At the r²SCAN+rVV10 level, the reaction SiH4 → SiH3* + H* (dissociative adsorption) on bare α-Al2O3(0001) (simulation cell of area 1.37 nm²) shows a zero-point correction to the adsorption energy before reaction of 0.07 eV.
At the harmonic transition-state theory on RPBE//rev-vdW-DF2 level, the conversion of Al(CH3CH(CH2)CH3)2 and TiI4 into Al(CH3CH(CH2)CH3)2I and TiI3 (all adsorbed) on the aluminum-terminated (110) face of Al3Ti shows a log10 of the forward rate constant in s⁻¹ (200 °C, per site at unit coverages) of 2.9, a log10 of the forward rate constant in s⁻¹ (300 °C, per site at unit coverages) of 4.5, a log10 of the forward rate constant in s⁻¹ (400 °C, per site at unit coverages) of 5.6 and a log10 of the backward rate constant in s⁻¹ (300 °C, per site at unit coverages) of 6.0.
At the PBEsol on HSE06 geometries level, Au on Si's site next to Ge on Si's site in diamond cubic Si in Fd-3m (charge 0, spin 3/2, about C3v symmetry, nucleus: Si with 3 Si at 2.34 Å and 1 Au at 2.42 Å, 2.42 Å from the atom with the most spin, mean of 3 alike) (remark: the ground state is unsure) shows a net spin on the atom (in its Voronoi cell) of 0.248 electrons.
According to DFT-PBEsol, wurtzite ZnO with cerium substituted on 2.08% of cation sites and a compensating cation-vacancy concentration of 2.08% of cation sites (fully relaxed Zn46CeO48 supercell, one special quasi-random structure) (remark: not checked against measurements) has a longitudinal sound speed along c at open circuit of 6.23 km/s.
At the RPBE//r²SCAN+rVV10 level, the removal of one surface atom as WO2F2(g) on W(110) with 21.2 F atoms per nm² coadsorbed with a pre-existing (2×1) half monolayer of O in three-fold hollow sites (cell area 1.13 nm²) (remark: not checked against measurements; a rebuilt layer, which a real surface needn't reach; an upper bound) shows a removal energy (at the easiest site found, with any ligands taken from the surface) of 1.77 eV.
At the r²SCAN+rVV10 level, a shorted capacitor of tetragonal (P4mm) PbZr0.5Ti0.5O3 (001) between O-ended IrO2(101) electrodes (11 cation planes thick, ending in (Zr,Ti)O2, ordered alloy, rutile IrO2 strained to fit the film, abrupt single-domain model) (remark: not checked against measurements) shows a lower principal strain of the electrode to fit the film (positive if tensile) of -5.9 % and a higher principal strain of the electrode to fit the film (positive if tensile) of 2.5 %.
According to DFT-r2SCAN, an O atom (bonded to 4 In; 2.63 Å from the defect) at interstitial H (charge +1; as a hydroxyl; nearest metals In at 2.8 Å, In at 2.9 Å, In at 2.9 Å, In at 3.0 Å and In at 3.0 Å) in amorphous indium gallium zinc oxide with an atomic ratio of In:Ga:Zn = 10:1:1 (remark: not checked against measurements; a learned potential made the glass; includes a lasting rearrangement of the glass; without the cell's charged background, about 0.2 eV higher per unit of positive charge; with the core hole its sign may differ) has an initial-state O 1s binding-energy shift (relative to its element's mean in the defect-free film) of 0.05 eV and an initial-state O 1s binding-energy shift (relative to the same atom without the defect) of -0.47 eV.
At the r²SCAN on HSE06 geometries level, a scandium atom occupying a silicon lattice site in 4H-CSi in P63mc (4H polytype, charge 0, spin 1/2, on the quasi-cubic site of Si, about Cs symmetry, nucleus: C with 4 Si at 1.90 to 1.93 Å, 3.18 Å from the atom with the most spin) (remark: in a test radical the isotropic part was over 25% off the all-electron value) shows an isotropic ¹³C hyperfine coupling a of 4.39 MHz and an axial ¹³C hyperfine coupling b (A∥ = a + 2b) of 3.68 MHz.
According to harmonic transition-state theory on rev-vdW-DF2, the reaction Ir(MeCp)(cod)* → Ir(MeCp)* + cod* on Ir(100) (cod: 1,5-cyclooctadiene) (remark: this method missed its lab check on barriers; the path may rise further; only an estimate, as no saddle converged) has a log10 of the forward rate constant in s⁻¹ (200 °C) of -2.1, a log10 of the forward rate constant in s⁻¹ (300 °C) of 0.6, a log10 of the forward rate constant in s⁻¹ (400 °C) of 2.5, a log10 of the backward rate constant in s⁻¹ (300 °C, per site at unit coverages) of -30.5 and a log10 of the reaction probability per collision from the gas (300 °C) of -2.6.
According to rev-vdW-DF2, an ordered monolayer of the alcohol C12H26O (R-OH → RO* + H*, R = dodecyl, H* on a surface anion) on bare tetragonal SrTiO3(001), SrO-ended (remark: this kind of calculation missed its lab check) has a packing density with the lowest energy per molecule (out of 3.3 and 4.95) of 3.30 molecules/nm².
According to ωB97X-D3(BJ), the transition state of the gas-phase insertion CoCl2 + SiF2 → Co(SiClF2)Cl (quartet path, step 2 of 2) has a Co-Cl distance (bond that the reaction breaks) of 2.65 Å, a Co-Cl Mayer bond order (bond that the reaction breaks) of 0.30, a Co-Si distance (bond that the reaction forms) of 2.32 Å, a Co-Si Mayer bond order (bond that the reaction forms) of 0.91, a Si-Cl distance (bond that the reaction forms) of 2.15 Å and a Si-Cl Mayer bond order (bond that the reaction forms) of 0.92.
At the PBEsol ΔSCF on HSE06 geometries level, an O atom (bonded to 3 Al at 1.76 to 2.08 Å; 2.8 Å from the defect's centre; 5.1 Å into the amorphous Al2O3 from the interface at the Ga face (0001) of Al0.25Ga0.75N) at an O vacancy (charge 0; 3.6 Å into the amorphous Al2O3 from the interface at the Ga face (0001) of Al0.25Ga0.75N) in a stack of (0001) Al0.25Ga0.75N capped with Al2O3 (remark: atoms' shifts narrowly missed their lab check; one small model of the interface; the glass has partly ordered) shows a core-level O 1s binding-energy shift (relative to the same atom without the defect) of -0.36 eV, an initial-state part of the O 1s shift (relative to the same atom without the defect) of -0.15 eV and a final-state (screening) part of the O 1s shift (relative to the same atom without the defect) of -0.21 eV.
According to DFT-HSE06, a lutetium atom occupying a hafnium lattice site in monoclinic HfO2 (charge +1, spin 1, about C1 symmetry, nucleus: O with 2 Hf at 2.10 to 2.27 Å and 1 Lu at 2.25 Å, 2.82 Å from the atom with the most spin) (remark: a lower, rearranged state exists) has a principal ¹⁷O hyperfine value (smallest in size) of 30.4 MHz, a principal ¹⁷O hyperfine value (middle in size) of 35.5 MHz, a principal ¹⁷O hyperfine value (largest in size) of -141 MHz and a core-polarization part of the isotropic ¹⁷O hyperfine coupling of 50.9 MHz.
According to rev-vdW-DF2, adsorbed SiH3 on Si-terminated NbSi2(10-12) carrying 16.9 pre-adsorbed Nb per nm² (A = 1.53 nm²) (remark: this method missed its lab check on clean surfaces; the surface itself rearranges; the layer rearranges into a lower form than its reference; an adsorbed state may be short-lived; the layer is metastable) has a formation energy (against SiH4(g) and H2(g)) of -2.15 eV and a change in adsorption energy from the clean surface (positive if weaker) of -1.24 eV.
At the r²SCAN+rVV10//rev-vdW-DF2 level, the reaction SiH2Cl2* → SiH2Cl* + Cl* on Si-terminated PtSi(011) (axes b < a < c) precovered with 3.8 CH3 per nm² (A = 1.58 nm²) (remark: not checked against measurements) shows a reaction energy (each species adsorbed separately) of -1.65 eV.
According to LAK on r²SCAN geometries, an O atom (neighbours Ga at 1.86 Å (which has 4 O), Ga at 1.87 Å (3 O), In at 2.35 Å (5 O); 3.45 Å from the defect) at an O vacancy holding one H (charge 0; as H on metal; the missing O was bonded to 3 In; nearest metals In at 2.0 Å, In at 2.1 Å, Ga at 2.4 Å, In at 2.6 Å and Ga at 3.1 Å) in amorphous indium gallium zinc oxide with an atomic ratio of In:Ga:Zn = 2:3:1 (remark: not checked against measurements; a learned potential made the glass; it may ionize in a larger cell; this form is never the stable one in HSE06) has an isotropic ¹⁷O hyperfine coupling of -54.1 MHz, a principal ¹⁷O hyperfine value (smallest in size) of -36.8 MHz, a principal ¹⁷O hyperfine value (middle in size) of -37.4 MHz and a principal ¹⁷O hyperfine value (largest in size) of -88.1 MHz.
At the level of a mean-field microkinetic model on optB88-vdW//rev-vdW-DF2 (worse than guessing on published processes), thermal ALD growth of CoSi on Co,Si-terminated CoSi (100) with Co(N,N'-diisopropylacetamidinate)2 as the first reactant and SiH3N(CH3)2 as the second (doses: 10 Pa for 2 s then 100 Pa for 10 s, with 5 s purges, iPr-amd: N,N'-diisopropylacetamidinate) (remark: this model missed its lab check; growth from the precursor alone may be false; the precursor already loosens a ligand as it lands; the model has no sink for the precursor's carbon, so any that stays limits growth; unlimited, CVD-like growth from an endless supply of gas, off the film's composition, with solid C favoured; the amount may depend on the film's assumed reach) shows a net Co growth per cycle (400 °C) of 41 atoms/nm² and a net Si growth per cycle (400 °C) of 83 atoms/nm².
According to DFT-r2SCAN, an O atom (bonded to 2 In and 2 Zn; 2.85 Å from the defect) (the higher in coupling of 2 such) at an O vacancy with one H 2.4 Å away (charge -1; as H on metal; the missing O was bonded to 1 In and 2 Zn; the metals nearest to the vacant site are Zn at 1.5 Å, Zn at 1.6 Å, In at 2.4 Å, Zn at 2.8 Å and Zn at 2.9 Å) in amorphous indium gallium zinc oxide with an atomic ratio of In:Ga:Zn = 5:1:6 (remark: such values missed their lab check; a learned potential made the glass; it may ionize in a larger cell; metals trap two of the electrons, and in HSE06 such forms are almost never as stable as charge +1; the sign means little, as η is near 1) has a quadrupole coupling C_Q of ¹⁷O of 3.62 MHz and a field-gradient asymmetry η of 0.96.
According to DFT-r2SCAN, an O atom (neighbours Zn at 1.97 Å (which has 4 O), Ga at 2.02 Å (5 O), Zn at 2.10 Å (5 O), In at 2.16 Å (6 O)) in amorphous In-Ga-Zn oxide (In:Ga:Zn = 1:3:6) (defect-free, quenched sample 5) (remark: not checked against measurements; a learned potential made the glass) has an initial-state O 1s binding-energy shift (relative to its element's mean in the defect-free film) of -0.34 eV.
According to r²SCAN-D4/SMD//B3LYP-D4, the HF-induced splitting of the Si–N bond in a water-solvated silicon nitride cluster (Si(OH)3-NHSiH3) (6 extra explicit H2O, [etchant] = 1 M, associative pathway) (remark: this method missed its lab check; the change with temperature is unreliable; ωB97M-V's Si-N barriers are far below those from measured etch rates) has a log10 of the Eyring rate per bond in s⁻¹ (80 °C, 1 mol/L of etchant) of 5.1.
At the r²SCAN+rVV10 level, an antiparallel bilayer of CdI2-type ZnBr2 on ZrS2 with its upper layer shifted 1/6 of the cell's long diagonal from AbC CbA stacking (sites lettered from the bottom, anions in capitals, strained to a common lattice, AbC AcB is at 1/3) (remark: not checked against measurements) shows an energy relative to AbC AcB stacking of 38.87 meV per unit cell, an interlayer spacing between the facing atomic planes of 3.473 Å and an electrostatic potential step (vacuum above minus below) of 99.5 mV.
According to DFT-r2SCAN, Ir on Ga's site in β-Ga2O3 in C2/m (in its lowest form at each charge) (remark: the supercell may bias an open shell's anisotropy; not checked against measurements) has a slope of the formation energy with tensile biaxial strain in the (001) plane (charge +2, Fermi level at the valence band top) of -44 meV/% and a slope of the formation energy with tensile strain under uniaxial stress along [100] (charge +2, Fermi level at the valence band top) of 21 meV/%.
At the r²SCAN ΔSCF on r²SCAN+rVV10 geometries level, a Pd atom (in a molecule with no bond to the surface; bonded to 4 O) of intact adsorbed Pd(acac)2 on α-cristobalite SiO2(101) with 4.9 Q³ silanols/nm² (surface concentration Γ = 0.61 nm⁻²) (remark: not checked against measurements; less sure for a transition metal in a compound) shows a core-level Pd 3d5/2 binding-energy shift (relative to Pd bonded to 4 O in gaseous Pd(acac)2) of 0.72 eV, an initial-state part of the Pd 3d5/2 shift (relative to Pd bonded to 4 O in gaseous Pd(acac)2) of 1.22 eV and a final-state (screening) part of the Pd 3d5/2 shift (relative to Pd bonded to 4 O in gaseous Pd(acac)2) of -0.50 eV.
According to G₀W₀@r²SCAN + r²SCAN relaxation energies, a sulfur atom occupying an oxygen lattice site in antiferroelectric O3PbZr (4f site, 2-fold Zr coordination, mean distance 2.05 Å) (remark: an unsure finite-size correction; a lower state may be missing; the host's gap is unsure; not converged with the cell's size; not checked against measurements) has a transition level above valence band (+6/0) of 1.06 eV.
According to r²SCAN+rVV10, the Re_3 cluster on Mo(110) with a 1/2 ML (2×1) O overlayer in threefold hollows (energetically lowest form found, including reactive binding to the surface) (remark: it reacts with the surface, and a lower structure may well be missing) has a shortest Re-Re distance within the cluster of 2.42 Å, a shortest distance to a surface O atom of 1.82 Å, a net Bader charge on the cluster of 0.97 e, a net Hirshfeld spin moment on the cluster of 0.0 μB and an adhesion energy against the free cluster frozen in this shape (positive if bound) of 14.15 eV.
At the ωB97M-V/SMD//B3LYP-D4 with no outer waters level, the aqueous equilibrium [Ga(H2O)6]³⁺ + C7H5N2⁻ ⇌ [Ga(C7H6N2)(OH)(H2O)4]²⁺ + H2O (ligand, in any protonation state: benzimidazole) (remark: this method missed its lab check; the method's mean absolute error on like measurements is 9.3 log units) shows a log10 of the binding constant at 25 °C of 24.1 and a standard Gibbs energy of reaction at 25 °C of -137.5 kJ/mol.
According to r²SCAN+rVV10, a periodic stack of TiO2 and ZrO2 (101) layers sharing one rutile lattice (1/3 cation-layer stacking, stress-free Pc structure, axes of the ideal rutile cell) (remark: not checked against measurements) has a lattice constant a of 4.786 Å, a lattice constant b of 4.802 Å, a lattice constant c of 3.186 Å, a volume per formula unit of 36.61 Å³ and a largest deviation of a cell angle from 90° of 0.3 degrees.
At the r²SCAN+rVV10 level, polar Pca2₁ Hf0.5Zr0.5O2 containing Pr on 18.8% of cation sites together with compensating O-site vacancies on 4.69% of O sites (fully relaxed Hf13Zr13Pr6O61 supercell, one special quasi-random structure) (remark: the polar phase is strongly distorted) shows an effective coordination number of O of 3.3 and a mean bond length of O of 2.160 Å.
According to TASK, V_O near the SiO2/relaxed Si0.75Ge0.25(001) interface (within a-SiO2, 3.1 Å beyond interface 1, first shell of 2 Si) (remark: one site in one model; one charge is only metastable; the same calculation in HSE06 missed its lab check) has a transition level above valence band of Si0.75Ge0.25 (+1/0) of -2.66 eV.
According to DFT-r2SCAN, V_O in an amorphous-Al2O3 stack between TiN(001) electrodes (interface 2, a-Al2O3 side, 3.5 Å from the electrode's surface plane, site bonded to 3 Al, 8.6×10¹³ /cm²) (remark: one site in one model; not checked against measurements) has a scavenging energy to move this site's O into the electrode (negative if favourable) (on an inner site of the electrode's N, which is pushed towards the interface or into it) of 6.01 eV.
At the CCSD(T)//ωB97X-D3(BJ) level, the gas-phase dissociation Ni(NMe2)2 → Ni(NMe2) + NMe2 (remark: not checked against measurements; a ground state's spin is unsure; spin-contaminated) shows a bond dissociation energy at 0 K of 3.05 eV.
According to HSE06 on r²SCAN+rVV10 geometries, polar orthorhombic (Pca21) Hf0.25Zr0.75O2 with Y on 6.25% of the cation sites and compensating vacancies on 1.56% of the O sites (stress-free, one quasi-random Zr23Hf7Y2O63 cell, uniform polarization reversal through the tetragonal structure) (remark: not checked against measurements) has a switching barrier of 35.2 meV per formula unit.